Calculated properties

Compound	Symmetry	Method	Result
OsSiTe	Pmn2₁	r2SCAN	theoretical density 10.17 g cm⁻³; cohesive energy per atom 5.10 eV atom⁻¹
WCoP	P4/nmm	r2SCAN	theoretical density 12.51 g cm⁻³; energy above the convex hull of competing phases 90 meV atom⁻¹; cohesive energy per atom 5.64 eV atom⁻¹; density of states at the Fermi level 0.47 per eV per atom
Sc₂BeZn₃	R3̄m	r2SCAN	theoretical density 5.23 g cm⁻³; energy above the convex hull of competing phases 64 meV atom⁻¹; cohesive energy per atom 3.01 eV atom⁻¹; density of states at the Fermi level 0.65 per eV per atom
K2BeGeSe4	I-42m	r2SCAN+rVV10	theoretical density 4.05 g cm⁻³; energy above the convex hull of competing phases 23 meV atom⁻¹; cohesive energy per atom 3.54 eV atom⁻¹